Simulation summary

r²SCAN run on t-ZrO2, Na_Zr defect, 1 in 8 finished: lattice constant a = 3.695 Å, lattice constant c = 5.082 Å, mean distance from the doped site to its 4 nearest neighbours = 2.383 Å, change in volume per atom = 2.278 %